Relaxed structures from a DFT study of CHCHCCH adsorbed on Rh(100)

They can include metastable forms and reference structures, such as a clean host or a free molecule. Learned potentials proposed many of the starting structures, and made any amorphous part.

A slab (C4H3Rh80), relaxed in rev-vdW-DF2 with the first 48 atoms held:
87
Lattice="10.7803 0 0 0 10.7803 0 0 0 22.5" pbc="T T F"
Rh 0 0 6
Rh 2.695 0 6
Rh 5.39 0 6
Rh 8.085 0 6
Rh 0 2.695 6
Rh 2.695 2.695 6
Rh 5.39 2.695 6
Rh 8.085 2.695 6
Rh 0 5.39 6
Rh 2.695 5.39 6
Rh 5.39 5.39 6
Rh 8.085 5.39 6
Rh 0 8.085 6
Rh 2.695 8.085 6
Rh 5.39 8.085 6
Rh 8.085 8.085 6
Rh 1.347 1.347 7.906
Rh 4.043 1.347 7.906
Rh 6.738 1.347 7.906
Rh 9.433 1.347 7.906
Rh 1.347 4.043 7.906
Rh 4.043 4.043 7.906
Rh 6.738 4.043 7.906
Rh 9.433 4.043 7.906
Rh 1.347 6.738 7.906
Rh 4.043 6.738 7.906
Rh 6.738 6.738 7.906
Rh 9.433 6.738 7.906
Rh 1.347 9.433 7.906
Rh 4.043 9.433 7.906
Rh 6.738 9.433 7.906
Rh 9.433 9.433 7.906
Rh 0 0 9.811
Rh 2.695 0 9.811
Rh 5.39 0 9.811
Rh 8.085 0 9.811
Rh 0 2.695 9.811
Rh 2.695 2.695 9.811
Rh 5.39 2.695 9.811
Rh 8.085 2.695 9.811
Rh 0 5.39 9.811
Rh 2.695 5.39 9.811
Rh 5.39 5.39 9.811
Rh 8.085 5.39 9.811
Rh 0 8.085 9.811
Rh 2.695 8.085 9.811
Rh 5.39 8.085 9.811
Rh 8.085 8.085 9.811
Rh 4.035 1.349 11.739
Rh 9.427 1.341 11.728
Rh 6.733 1.35 11.734
Rh 1.349 4.04 11.728
Rh 4.046 4.025 11.72
Rh 6.731 4.036 11.735
Rh 9.425 4.034 11.719
Rh 1.349 6.745 11.724
Rh 6.746 6.743 11.737
Rh 9.44 6.733 11.74
Rh 4.058 6.759 11.705
Rh 4.043 9.444 11.731
Rh 6.736 9.427 11.736
Rh 9.431 9.43 11.73
Rh 1.346 1.352 11.752
Rh 1.347 9.432 11.752
Rh 2.798 5.423 13.543
Rh 5.4 5.39 13.54
Rh 8.06 5.385 13.546
Rh 2.704 0.013 13.564
Rh 5.384 0.002 13.554
Rh 0 2.697 13.624
Rh 5.364 2.691 13.56
Rh 8.086 2.686 13.552
Rh 10.677 5.365 13.625
Rh 5.376 8.091 13.555
Rh 8.1 8.091 13.557
Rh 8.089 10.778 13.552
Rh 10.768 10.77 13.554
Rh 2.648 2.761 13.688
Rh 0.029 8.064 13.658
Rh 2.674 8.083 13.65
C 1.435 5.83 14.934
C 1.289 3.306 15.144
C 1.369 7.249 15.052
C 0.894 4.652 15.539
H 1.209 2.547 15.943
H 1.354 7.746 16.036
H 0.265 4.749 16.437

A slab (C4H3Rh80), relaxed in rev-vdW-DF2 with the first 48 atoms held:
87
Lattice="10.7803 0 0 0 10.7803 0 0 0 22.5" pbc="T T F"
Rh 0 0 6
Rh 2.695 0 6
Rh 5.39 0 6
Rh 8.085 0 6
Rh 0 2.695 6
Rh 2.695 2.695 6
Rh 5.39 2.695 6
Rh 8.085 2.695 6
Rh 0 5.39 6
Rh 2.695 5.39 6
Rh 5.39 5.39 6
Rh 8.085 5.39 6
Rh 0 8.085 6
Rh 2.695 8.085 6
Rh 5.39 8.085 6
Rh 8.085 8.085 6
Rh 1.347 1.347 7.906
Rh 4.043 1.347 7.906
Rh 6.738 1.347 7.906
Rh 9.433 1.347 7.906
Rh 1.347 4.043 7.906
Rh 4.043 4.043 7.906
Rh 6.738 4.043 7.906
Rh 9.433 4.043 7.906
Rh 1.347 6.738 7.906
Rh 4.043 6.738 7.906
Rh 6.738 6.738 7.906
Rh 9.433 6.738 7.906
Rh 1.347 9.433 7.906
Rh 4.043 9.433 7.906
Rh 6.738 9.433 7.906
Rh 9.433 9.433 7.906
Rh 0 0 9.811
Rh 2.695 0 9.811
Rh 5.39 0 9.811
Rh 8.085 0 9.811
Rh 0 2.695 9.811
Rh 2.695 2.695 9.811
Rh 5.39 2.695 9.811
Rh 8.085 2.695 9.811
Rh 0 5.39 9.811
Rh 2.695 5.39 9.811
Rh 5.39 5.39 9.811
Rh 8.085 5.39 9.811
Rh 0 8.085 9.811
Rh 2.695 8.085 9.811
Rh 5.39 8.085 9.811
Rh 8.085 8.085 9.811
Rh 4.025 1.337 11.709
Rh 1.343 1.351 11.736
Rh 6.742 1.352 11.732
Rh 9.43 1.36 11.744
Rh 1.345 4.039 11.742
Rh 4.032 4.045 11.74
Rh 6.733 4.045 11.733
Rh 1.355 6.734 11.729
Rh 4.057 6.73 11.735
Rh 6.745 6.746 11.719
Rh 9.433 6.744 11.726
Rh 1.346 9.439 11.725
Rh 4.04 9.423 11.727
Rh 6.746 9.439 11.731
Rh 9.429 9.441 11.733
Rh 9.425 4.043 11.751
Rh 0.003 5.402 13.546
Rh 5.394 8.094 13.548
Rh 5.389 10.741 13.539
Rh -0.001 0.008 13.555
Rh 8.091 0.022 13.56
Rh 5.388 2.541 13.596
Rh 0.008 2.692 13.564
Rh 2.666 5.425 13.566
Rh 8.081 5.411 13.625
Rh 5.375 5.466 13.643
Rh 0.003 8.087 13.55
Rh 2.692 8.092 13.55
Rh 8.092 8.093 13.551
Rh 2.689 10.777 13.55
Rh 2.701 2.726 13.659
Rh 8.039 2.747 13.681
C 5.105 4.007 15.004
C 3.987 3.194 15.155
C 7.612 4.112 15.163
C 6.293 4.565 15.567
H 8.391 4.181 15.941
H 3.773 2.677 16.103
H 6.218 5.227 16.44
